{"formula": "ordered AlTe₀.₅Se₀.₂₅S₀.₂₅", "sg": "No. 156", "case": "-1.5% (0001) biaxial strain", "xc": "PBE+D3(BJ)", "a-axis length [Å]": 3.798, "unit-cell parameter c [Å]": 16.66, "calculated density [g/cm^3]": 3.784, "mean nearest-neighbour (NN) spacing [Å]": 2.506, "minimum distance from Se to its nearest neighbors [Å]": 2.473, "maximum first-shell Se–neighbour separation r_max [Å]": 2.473}